Calculated properties

Within r2SCAN+rVV10, the reaction [C4H9S]* + HfCl4 → Cl* + [C4H9S]HfCl3 at a full inhibitor layer of butanethiol (bound by BuSH + NH2* → C4H9S* + NH3; 3.4 per nm²), less one molecule per cell, on Si(100)-(2×1), with one NH2 and one H on each dimer, and every NH2 on the same side of the row (1.18 nm² cell) (remark: an unconfirmed saddle) is found to have a Hf–S distance of the forming or breaking bond in the activated complex of 2.58 angstrom, a Cl–Si distance of the forming or breaking bond in the activated complex of 2.31 angstrom, a Hf–Cl distance of the forming or breaking bond in the activated complex of 2.70 angstrom and a S–Si distance of the forming or breaking bond in the activated complex of 2.73 angstrom.